DFT results

Sc2Au2Sn (P4/mbm), r2SCAN structure; r2SCAN with spin–orbit coupling; G/A (ballistic) across (001) 0.624 ×10¹⁵ S/m²; G/A (ballistic) across (100) 0.211 ×10¹⁵ S/m²; G/A (ballistic) across (110) 0.207 ×10¹⁵ S/m²; G/A (ballistic) across (101) 0.584 ×10¹⁵ S/m²; G/A (ballistic) across (111) 0.553 ×10¹⁵ S/m²
5-layer stack of BN in Ab Ba Cb Ba Ab stacking, bottom-up stacking notation, uppercase anions; r2SCAN+rVV10 (remark: not checked against measurements); CB edge position (M point) vs. top vacuum level -1.209 eV; proportion of the conduction-band-edge state localised in layer 1 from the bottom 13 %; proportion of the conduction-band-edge state localised in layer 2 from the bottom 25 %; proportion of the conduction-band-edge state localised in layer 3 from the bottom 25 %; proportion of the conduction-band-edge state localised in layer 4 from the bottom 25 %; proportion of the conduction-band-edge state localised in layer 5 from the bottom 13 %
pristine Ru(0001), reaction HfCpCl3 → Hf(C5H5)Cl2* + Cl* (HfCpCl3 = trichloro(cyclopentadienyl)hafnium) at a full inhibitor layer of aniline (bound by aniline → C6H6N* + ½ H2; 1.9 per nm²), less one molecule per cell,, 1.57 nm² surface unit cell; rev-vdW-DF2//r2SCAN+rVV10 (remark: not checked against measurements; an unconfirmed saddle); transition-state level, with the zero of energy at the separated reactants -2.24 eV; change in transition-state energy due to the inhibitor (inhibited − uninhibited, most favorable site on each) 0.15 eV
gaseous Si(CH2SiMe3)Cl3, name: trichloro(trimethylsilylmethyl)silane; B2GP-PLYP-D3(BJ)//ωB97X-D3(BJ) (remark: not checked against measurements); vertical ionisation energy (VIE) 10.46 eV; adiabatic ionization energy 9.42 eV; VDE (anion) 2.54 eV
low-density amorphous InGaZnO4 (5.24 g/cm³), O atom (neighbours Ga at 1.85 Å (which has 4 O), Ga at 1.99 Å (5 O), In at 2.23 Å (6 O), In at 2.47 Å (5 O); 3.33 Å from the defect) at an O vacancy (charge +2; the missing O was bonded to 2 Ga and 1 Zn; nearest metals Zn at 2.3 Å, Ga at 2.5 Å, Ga at 2.7 Å, In at 3.3 Å and Ga at 3.8 Å); HSE06 ΔSCF on r2SCAN geometries (remark: not checked against measurements; a learned potential made the glass; includes a lasting rearrangement of the glass; without the cell's charged background, about 0.2 eV higher per unit of positive charge); E_B(O 1s) − ⟨E_B(O 1s, defect-free film)⟩ 0.03 eV
gas-phase ligand-exchange reaction SiBr4 + Zn(C2H5)2 → SiBr3CH2CH3 + Zn(C2H5)Br; PW6B95-D3(BJ)//ωB97X-D3(BJ) (remark: not checked against measurements); ΔH of reaction at 298 K -125.2 kJ/mol
InAs (P63mc), (0001) I2 intrinsic stacking fault; LDA on r2SCAN geometries; potential energy offset for electrons across the fault, cation-face side minus anion-face side -0.011 eV
gas-phase reaction MoOCl4 + SiH(OSiH3)3 → MoO(Si(OSiH3)3)Cl3 + HCl, second reactant: a molecular model of a hydride; surface modeled: silica; PBE0-D3(BJ)//ωB97X-D3(BJ) (ωB97X-V for some structures) (remark: not checked against measurements); ΔH‡(298 K) relative to separated reactants on the singlet surface 88.6 kJ/mol
one In atom on a free-standing 1H-MoSe2 monolayer with an Se tetravacancy, two adjacent sites vacant in both the top and bottom faces; RPBE on r2SCAN+rVV10 geometries (remark: not checked against measurements; leaving the opening costs more); out-of-plane migration barrier through the layer from the landing site 1.08 eV
CoBr2 (P-3m1); optB88-vdW//rev-vdW-DF2 (remark: not checked against measurements; open d shells are described poorly without a U); heat of formation at 298 K from solid cobalt and Br2 gas at 1 bar, with harmonic phonons -0.577 eV atom⁻¹
pseudomorphic Cu film on Pt(110); r2SCAN+rVV10; ε_∥ vs. own fcc (110) (+ tensile, − compressive) 10.2 %
otherwise H-passivated Ge(001)-2×1 surface, reaction SiH2* → Si* + H2(g) (elimination from an adsorbed fragment; the group's H leaves with one of its own H atoms) bridging neighbouring atoms of two dimers in one row (Ge and Ge), surface cell area 2.56 nm²; RPBE//r2SCAN+rVV10 (remark: not checked against measurements); activation barrier 1.86 eV; backward barrier from the adsorbed products 0.86 eV
O-loss channel forming TiBr2⁻ in DEA to gaseous TiOBr2; CCSD(T)//ωB97X-D3(BJ) (remark: not checked against measurements; some of this molecule's thresholds have a large triples correction; a ground state's spin is unsure); thermochemical threshold at 0 K 5.51 eV
an O vacancy near the interface of amorphous HfO2 on amorphous InGa3Zn2O8, 0.9 Å into the amorphous HfO2 from interface 2, total charge +2, reaction: H in the O vacancy + H on a nearby anion → the vacancy + H2; HISS + transition-state theory with a kT/h prefactor (remark: one path at one site in one model; not checked against measurements); log10 k_f (k_f in s⁻¹, ZPE-corrected) at 125 °C -10.9; log10 k_f (k_f in s⁻¹, ZPE-corrected) at 400 °C -0.9; zero-point-corrected log10 of the reverse reaction rate in s⁻¹ at 125 °C 8.6; zero-point-corrected log10 of the reverse reaction rate in s⁻¹ at 400 °C 10.6
4H-SiC (P63mc), carbon-site chlorine next to a missing silicon atom, 4H polytype, charge 0, spin 1/2, on the hexagonal site of C and the quasi-cubic site of Si, about C1 symmetry, nucleus: Si with 4 C at 1.84 to 1.90 Å, 1.84 Å from the atom with the most spin, the lower in isotropic coupling's size of 2 such; HSE06 (remark: the isotropic part lacks core polarization); A_iso(²⁹Si) 28.8 MHz; anisotropic HF interaction constant b for ²⁹Si (defined by A∥ = a + 2b) -1.25 MHz
gaseous CrH2, name: chromium dihydride; ωB97M-V without VV10//ωB97X-D3(BJ); permanent electric dipole moment 3.66 D
amorphous In-Ga-Zn oxide (In:Ga:Zn = 1:2:1), O atom (neighbours Ga at 1.83 Å (which has 4 O), Ga at 1.85 Å (4 O), In at 2.32 Å (6 O)), defect-free, quenched sample 4, 1 eV broadening, energy scale calibrated to ZnO's measured peak; r2SCAN with half a core hole (remark: not checked against measurements; a learned potential made the glass); O K-edge XAS peak cross-section (1st of 2 peaks) 1.36 Mb; O K-edge XAS intensity at the top of peak 2 of 2 (as a cross section) 0.62 Mb
dissociative electron capture by ZrCl3(OSiH3) in the gas phase giving ZrCl3 + SiH3O⁻; ωB97M-V//ωB97X-D3(BJ) (remark: not checked against measurements); thermochemical threshold at 0 K 2.48 eV
Ti–N bond cleavage in Ti(OH)3-NHTi(OH)3 (a cluster model of the oxidized titanium nitride surface) by F⁻ in aqueous solution, 3 extra explicit H2O, [etchant] = 1 M, incoming ligand coordinates to the metal first; ωB97M-V/SMD//B3LYP-D4 (remark: this method missed its lab check; includes the metal's uptake of water; the metal may hold too few waters; forms with a further bridge, which can be much lower, were left out); ΔG(separated reactants → reactant complex) at 25 °C -11.3 kJ/mol; relative Gibbs energy of TS1 (Ti-F formation, 25 °C, separated reactants taken as zero) -9.1 kJ/mol; ΔG(separated reactants → intermediate) at 25 °C, with the bond still intact and a new ligand other than water on the metal -41.8 kJ/mol; Gibbs free energy change ΔG on going from the separated reactants to the second TS (Ti–N scission) at 25 °C -22.1 kJ/mol; Gibbs free energy of the product complex relative to the separated reactants at 25 °C -74.6 kJ/mol
dissociation of adsorbed CFO into adsorbed CF and O on Ir(111); harmonic transition-state theory on rev-vdW-DF2 (remark: this method missed its lab check on barriers); lg(k_fwd/s⁻¹) at 200 °C -5.7; lg(k_fwd/s⁻¹) at 300 °C -2.5; lg(k_fwd/s⁻¹) at 400 °C -0.2; common logarithm of the rate constant of the back reaction in s⁻¹ per site, at 300 °C and unit coverages -2.3
conversion of adsorbed CH2CH and adsorbed oxygen into adsorbed C2H2 and adsorbed OH on Rh(111); harmonic transition-state theory on rev-vdW-DF2 (remark: this method missed its lab check on barriers; a lower path, on which other bonds change too, may exist); log10 of the forward reaction rate per site in s⁻¹ at unit coverages and 200 °C 2.0; log10 of the forward reaction rate per site in s⁻¹ at unit coverages and 300 °C 4.0; log10 of the forward reaction rate per site in s⁻¹ at unit coverages and 400 °C 5.3; common logarithm of the rate constant of the back reaction in s⁻¹ per site, at 300 °C and unit coverages 2.6
bixbyite In2O3 (Ia-3), oxygen-site carbon next to an interstitial hydrogen atom, charge-state-specific ground-state geometry; DD-r2SCAN (remark: not checked against measurements); relaxation volume for q = -1, E_F at the VBM 7.6 Å^3; relaxation volume for q = -1, E_F at the CBM 1.9 Å^3; (dE_f/dε_∥)_min over orientations, (001) biaxial strain, tension positive, q = -1, E_F = E_VBM -107 meV/%; maximum dE_f/dε over defect orientations for biaxial tensile strain in the (001) plane, q = -1, E_F at the VBM -70 meV/%; lowest slope of formation energy vs. tensile strain among defect orientations, uniaxial stress along [110], charge -1, Fermi level at the valence band maximum -43 meV/%; strain coefficient of the formation energy (tension positive) for uniaxial loading along [110] with free lateral relaxation, most positive over orientations, charge -1, Fermi level at E_V -22 meV/%
zinc blende AlP, aluminum-site antimony, electrically neutral, 1x10^20 defects/cc; PBEsol (partly with r2SCAN force constants) + T-matrix and Boltzmann transport (remark: the same calculation in r2SCAN missed its lab check; from a small supercell, whose images affect the defect strongly; the force constants are rough); average mass-only phonon-defect scattering rate at 1 THz 0.68 ns⁻¹; average mass-only phonon-defect scattering rate at 1.5 THz 6.0 ns⁻¹; average mass-only phonon-defect scattering rate at 2 THz 57 ns⁻¹; average mass-only phonon-defect scattering rate at 3 THz 100 ns⁻¹; average mass-only phonon-defect scattering rate at 4 THz 48 ns⁻¹; average mass-only phonon-defect scattering rate at 6 THz 40 ns⁻¹
gaseous Si2H5, name: disilanyl radical; ωB97X-D3(BJ); Hirshfeld charge on the central silicon 0.13 e; Hirshfeld atomic charge of each terminal H bound to the Si centre -0.06 e; q_Hirshfeld(SiH3) 0.00 e; Hirshfeld spin population on the central Si atom 0.81; Hirshfeld atomic spin population of each lone hydrogen atom on the central silicon 0.04; net spin on the silyl (SiH₃) ligand in the Hirshfeld scheme 0.12